Simulation summary

Formula	Symmetry	Functional	Result
Pt2IBr2Cl3	Cc	r2SCAN	I–neighbour distance averaged over the 2 closest atoms 2.773 Å; Cl–neighbour distance averaged over the 2 closest atoms 2.533 Å
BiBrI2	P1	r2SCAN+D3(BJ)	I–neighbour distance averaged over the 2 closest atoms 3.080 Å
ordered IrI2.5Br0.5	Cm	r2SCAN+rVV10	I–neighbour distance averaged over the 2 closest atoms 2.661 Å; Br–neighbour distance averaged over the 2 closest atoms 2.548 Å